Simulation summary

When the gas-phase reaction Al(N(CH3)2)2(EtCp) → Al(cyclo[C(CH2)CHCHCHCH])(N(CH3)2)2 + CH3 is calculated with a collision-limit estimate on ωB97M-V//PBE0-D3(BJ) with Lindemann falloff (remark: not checked against measurements), the lg(k_upper / s⁻¹) at 300 °C, 100 Pa of N2 is -10.4. When gaseous AsCl2(NHtBu)⁻ (doublet, anion of: (tert-butylamino)dichloroarsine) is calculated with ωB97X-D3(BJ), the maximum Hirshfeld spin population on a single Cl atom is 0.05 and the Hirshfeld spin population on the tert-butylamido ligand is 0.17. We ran RPBE//rev-vdW-DF2 on the surface reaction MoCl* + H* → Mo* + HCl* on the Si-terminated tetragonal MoSi2(112) surface (remark: no saddle was found on the path; the top lies below the separated reactants or products) and found that its energy barrier of the proposed pathway from the isolated adsorbed reactants is 2.33 eV. We ran DD-RSH-CAM on interstitial W in wurtzite AlN (space group P63mc) (remark: a lower state may be missing; a further charge may be stable; this method missed its lab check) and found that its lowest stable charge state q is 0.00 e. We ran harmonic transition-state theory on rev-vdW-DF2 on the elementary step N2H4* + O* → NH2NH* + OH* on W(110) (remark: this method missed its lab check on barriers; the barrier may be too low, as DFT didn't follow the whole path) and found that its log10 of the forward rate coefficient in s⁻¹ per surface site at 200 °C, for unit coverages of the reactants is 7.4, its log10 of the forward rate coefficient in s⁻¹ per surface site at 300 °C, for unit coverages of the reactants is 8.3, its log10 of the forward rate coefficient in s⁻¹ per surface site at 400 °C, for unit coverages of the reactants is 9.0 and its log10 of the reverse rate constant in s⁻¹ at 300 °C, per site at unit coverages is 8.0. When a neutral Sn atom on Si's site in bare Si(001)-2×1 in a supercell containing four dimers (1.18 nm² cell) is calculated with r²SCAN+rVV10, the average Sn–host bond length for Sn in the sixth atomic layer is 2.53 Å and the mean length of the Sn atom's bonds to the host (in the ninth atomic layer) is 2.53 Å. We ran one-shot HSE06 on r²SCAN+rVV10 orbitals and geometries on a free-standing (100) film of 6 cation layers cut from polar orthorhombic (Pca21) ZrO2 (polar axis c, 1×2 cell, bare, doped with 1 Sr for Zr and 1 O vacancy per 51 Å² cell, dopants in the middle layers) (remark: not checked against measurements; the doped film is only metastable; the k-mesh can miss a band edge) and found that its ionization energy of the surface with the higher vacuum level is 8.35 eV, its ionization potential (IP) at the face with the lower vacuum level is 7.85 eV, its EA (higher-vacuum-level surface) is 3.59 eV, its electron affinity of the surface with the lower vacuum level is 3.08 eV and its calculated band gap Eg (counting any surface states) is 4.76 eV. We ran r²SCAN+rVV10//rev-vdW-DF2 on the reaction CH3OH* → CH3* + OH* on Ru(0001) precovered with 1.3 (EtCp) per nm² (1.59 nm² cell) (remark: the same calculation in rev-vdW-DF2 missed its lab check on clean surfaces' barriers; only an estimate, as no saddle converged) and found that its activation energy from the adsorbed reactant is 1.39 eV, its reverse activation energy relative to the separately adsorbed products is 2.40 eV and its transition-state level on the energy profile, with the gas-phase reactant as zero is 0.59 eV. When cleavage of the Ni(CO)3–NH3 bond in gas-phase Ni(CO)3(NH3) is calculated with B2GP-PLYP-D3(BJ)//ωB97X-D3(BJ) (remark: not checked against measurements), the energy required to break the bond at T = 0 K is 1.04 eV. We ran PW6B95-D3(BJ)//ωB97X-D3(BJ) on the gas-phase ligand-exchange reaction MoO2F2 + AlH3 → MoH(O)2F + AlH2F (remark: not checked against measurements) and found that its ΔHr(T = 298 K) is -62.4 kJ/mol. When gaseous Si(OH)⁻ (triplet, anion of: hydroxosilicon) is calculated with r²SCAN-D4//ωB97X-D3(BJ) (remark: the singlet is spin-contaminated, so the true gap is probably about twice this), the Eel(S = 0) − Eel(S = 1) is 0.15 eV. When a Ga atom (bonded to 4 O; 3.34 Å from the defect) at interstitial H (charge -1; as H on metal; nearest metals Ga at 1.5 Å, Ga at 2.9 Å, Ga at 2.9 Å, Ga at 3.0 Å and Ga at 3.3 Å) in a-Ga2O3 is calculated with LAK on r²SCAN geometries (remark: such values missed their lab check; a learned potential made the glass; usually not the lowest form at this charge), the gallium-71 quadrupolar coupling C_Q is 24.8 MHz. When the transition state of the gas-phase silylation NbF5 + SiHCl3 → Nb(SiCl3)F4 + HF (singlet path) is calculated with ωB97X-D3(BJ), the H···F separation in the nascent bond is 1.12 Å and the BO_Mayer(H–F) of the forming bond is 0.49. When the reaction SiH2(g) + CH3* → CH2(SiH3)* (insertion in a surface bond) at a surface C atom at a step's edge on otherwise H-passivated 4H-SiC(0001) surface with bilayer-high steps (a neighbouring C bears H, 2.62 nm² cell) is calculated with transition-state theory on RPBE//r²SCAN+rVV10 (remark: not checked against measurements; a structure isn't fully relaxed), the log10 r (r in s⁻¹ per free site), from the gas phase at 1 Torr and 1100 °C is -0.3, the log10 r (r in s⁻¹ per free site), from the gas phase at 1 Torr and 1350 °C is 0.2 and the log10 r (r in s⁻¹ per free site), from the gas phase at 1 Torr and 1600 °C is 0.7. We ran PBE0-D3(BJ)//ωB97X-D3(BJ) on the gas-phase ion-pair formation e⁻ + AlEtCl → AlCl⁻ + C2H5⁺ + e⁻ (remark: not checked against measurements) and found that its thermochemical onset at 0 K is 9.21 eV. When the [1-10] step on the (110) surface of WSi2 (C11b structure, unreconstructed, one layer high, from the vicinal (2 2 -1) surface with terraces 15.6 Å wide, third lowest-energy edge termination in PBEsol at midway chemical potentials, whose least coordinated atom is W with 5 neighbours, with 1 fewer Si atom per period than the crystal and its terraces would have) is calculated with PBEsol, the E_step(unrelaxed) − E_step(relaxed) per step period is 232 meV, the additional missing neighbours per period along the step compared with the terraces (within 3.13 Å) is 4, the step-edge repeat length is 4.53 Å and the height of the surface step is 2.27 Å. When O-site F in amorphous In-Ga mixed oxide ([In]:[Ga] = 1:1) (at an O site originally bonded to Ga at 1.98 Å, Ga at 2.04 Å, In at 2.16 Å, In at 2.54 Å, Fermi level at the conduction band minimum, against ½F2 and ½O2) is calculated with HSE06 (remark: a learned potential made the glass; not checked against measurements; one site in one model), the E^f (q = +1) is -0.76 eV and the E^f (q = -1) is 0.85 eV. When a Zn atom (bonded to 4 O at 1.94 to 2.01 Å) in amorphous In-Ga-Zn oxide (In:Ga:Zn = 5:1:3) (defect-free, quenched sample 4) is calculated with LAK on r²SCAN geometries (remark: such values missed their lab check; a learned potential made the glass), the ⁶⁷Zn NMR quadrupolar coupling parameter C_Q is 15.6 MHz. We ran rev-vdW-DF2 on r²SCAN+rVV10 geometries on single Ni atom on suspended single-layer 1T-PtS2 with one V_S in the top face (remark: the same calculation in r2SCAN+rVV10 missed its lab check) and found that its E_sheet + E_free atom − E_sheet+atom at the most stable site is 4.56 eV, its transition-state energy for penetration relative to the free atom is -2.18 eV, its most favourable site energy, adatom on the perfect sheet taken as zero is -1.39 eV and its ΔETS for passing through the sheet (ref. adatom on pristine sheet) is 0.99 eV. We ran ωB97M-V//r²SCAN+rVV10 on the reaction Mg* + Cl* + CF3COOH(g) → Mg(CF3COO)* + HCl(g) at a top Mg atom (originally bonded to 5 Cl) on MgCl2(10-14) (1.56 nm² cell) (remark: not checked against measurements) and found that its ligand uptake energy (negative = exothermic) is -0.20 eV. When the reaction Co(Me-amd)2(g) + SiH3CH3(g) → CoSi(s) + HMe-amd(g) + CH3NCNCH3(g) + C2H4(g) + 2 H2(g) (HMe-amd: N,N'-dimethylacetamidine, Me-amd: N,N'-dimethylacetamidinate) is calculated with RPBE//rev-vdW-DF2 (remark: this method missed its lab check, putting depositions too far uphill), the electronic reaction energy ΔEr is -0.22 eV, the reaction Gibbs energy at 200 °C with all gaseous species at partial pressures of 1 bar is -2.19 eV, the reaction Gibbs energy at 300 °C with all gaseous species at partial pressures of 1 bar is -2.56 eV and the reaction Gibbs energy at 400 °C with all gaseous species at partial pressures of 1 bar is -2.93 eV. When the reaction SiMe3(NEt2) → SiMe3* + NEt2* (SiMe3(NEt2) = (diethylamino)trimethylsilane) on amorphous Al2O3 with 7.2 OH per nm² (1.11 nm² cell, gas at 10 Pa) is calculated with transition-state theory on r²SCAN+rVV10 (remark: this method missed its lab check on sticking probabilities; one patch of a glass that a learned potential made; the slab has a lower form; with estimated vibrations), the log10 of the frequency factor for reaction of the adsorbed molecule in s⁻¹ at 250 °C is 11.1 and the decadic logarithm of the rate coefficient in s⁻¹ for reaction out of the adsorbed state at 250 °C is -3.7. When an intermediate of the gas-phase ligand exchange CuCl + BH3 → CuH + BH2Cl (singlet, with both the old and the new bonds) is calculated with ωB97X-D3(BJ), the copper–chlorine distance for the bond that the reaction cleaves is 2.22 Å, the bond order (Mayer) of the Cu–Cl bond broken on going from reactants to products is 0.55, the boron–hydrogen distance for the bond that the reaction cleaves is 1.32 Å, the bond order (Mayer) of the B–H bond broken on going from reactants to products is 0.61, the copper–hydrogen distance for the bond that the reaction forms is 1.67 Å and the Cu-H MBO (bond formed on reaction) is 0.38. When CHCNH2(ads) on NiSi(111) with Ni/Si termination is calculated with r²SCAN+rVV10//rev-vdW-DF2 (remark: the same calculation in rev-vdW-DF2 missed its lab check on binding energies), the ΔG of adsorption at 200 °C and a pressure of 10 Pa, harmonic adsorbate model is -2.12 eV, the ΔG of adsorption at 300 °C and a pressure of 10 Pa, harmonic adsorbate model is -1.83 eV and the ΔG of adsorption at 400 °C and a pressure of 10 Pa, harmonic adsorbate model is -1.55 eV. When an In atom (bonded to 6 O; 3.86 Å from the defect) at interstitial H (charge +1; as a hydroxyl; nearest metals Ga at 2.4 Å, Ga at 2.5 Å, In at 2.7 Å, Ga at 2.8 Å and In at 3.5 Å) in reduced-density amorphous InGaZnO4 (ρ = 5.53 g cm⁻³) is calculated with r2SCAN (remark: not checked against measurements; a learned potential made the glass; without the cell's charged background, about 0.2 eV higher per unit of positive charge; with the core hole its sign may differ), the initial-state ΔBE(In 1s) vs. the In mean in the defect-free film is 0.22 eV and the initial-state In 1s core-level binding energy shift relative to the same atom in the defect-free structure is 0.08 eV. When F bound to the Ti vacancy in TiSi (space group Pnma) is calculated with r²SCAN+rVV10 on rescaled r²SCAN geometries (remark: not checked against measurements), the log₁₀ cv for 50% F trapping at 100 °C (cv in vacancies per host atom) is -20.3, the log₁₀ cv for 50% F trapping at 400 °C (cv in vacancies per host atom) is -11.6 and the log₁₀ cv for 50% F trapping at 800 °C (cv in vacancies per host atom) is -7.6. We ran r2SCAN on an H atom (neighbours Ga at 1.64 Å (which has 4 O), Ga at 1.83 Å (4 O); nearest O at 2.41 and 2.60 Å) at an O vacancy holding one H (charge 0; as H on metal; the missing O was bonded to 3 Ga; nearest metals Ga at 1.7 Å, Ga at 1.9 Å, Ga at 2.2 Å, In at 3.1 Å and Ga at 3.4 Å) in In-Ga-O in the amorphous phase (In:Ga at. ratio 1:5) (remark: a learned potential made the glass; this form is never the stable one in HSE06) and found that its local s spin magnetization inside the PAW sphere is 0.003 electrons. When H2O* + I* → HI* + OH* on Al-terminated Al3Ta(110) is calculated with harmonic transition-state theory on optB88-vdW//rev-vdW-DF2 (remark: the same calculation in rev-vdW-DF2 missed its lab check on barriers), the log10 of the reverse rate constant in s⁻¹ at 300 °C, per site at unit coverages is 11.5. When an O atom (bonded to 2 In and 1 Ga; 3.99 Å from the defect) at an O vacancy holding one H (charge -1; as H on metal; the missing O was bonded to 2 In and 1 Ga; nearest metals In at 1.7 Å, In at 1.8 Å, In at 2.1 Å, In at 3.0 Å and In at 3.6 Å) in a-In–Ga–Zn–O with cation ratio In:Ga:Zn = 4:1:1 is calculated with HSE06 on r²SCAN geometries (remark: such values missed their lab check; a learned potential made the glass; it may ionize in a larger cell; metals trap two of the electrons, and in HSE06 such forms are almost never as stable as charge +1), the ¹⁷O quadrupole coupling C_Q (eQV_zz/h) is 4.69 MHz. When Co substituting for W adjacent to V_Se in free-standing monolayer 2H-WSe2 is calculated with dielectric-dependent range-separated hybrid r²SCAN (remark: such values missed their lab check), the trap level Et − Ev (0/+1) is 0.57 eV, the trap depth Ec − Et (0/+1) is 2.00 eV, the position of the +1/0 defect transition level relative to E_vac is -5.19 eV, the trap level Et − Ev (−1/0) is 1.54 eV, the trap depth Ec − Et (−1/0) is 1.04 eV and the position of the 0/-1 defect transition level relative to E_vac is -4.23 eV. When a Zn atom (bonded to 4 O at 1.93 to 2.08 Å) in amorphous In-Ga-Zn oxide (In:Ga:Zn = 1:3:6) (defect-free, quenched sample 4) is calculated with r²SCAN with semicore states (remark: such values missed their lab check; a learned potential made the glass), the ⁶⁷Zn NMR quadrupolar coupling parameter C_Q is 19.3 MHz. When the etch reaction LaF3(s) + 2 HI(g) → LaFI2(g) + 2 HF(g) of periodic bulk crystal of LaF3 (space group P-3c1) is calculated with ωB97M-V//r²SCAN+rVV10 (remark: only r2SCAN+rVV10 has a lab check's verdict), the overall reaction energy per atom removed is 4.79 eV.